Simulation summary

compound  space group  method  remark  E_mix (ref. Pt3ZnO6 and Pt3ZnS6, both Cmmm) [meV per atom]
monoclinic Pt3ZnSO5  No. 6  DFT (PBE)  -  27.84
orthorhombic Pt3ZnS5O  No. 38  DFT (PBE)  doubtful: the cell and its end members may not have kept one structure  21.88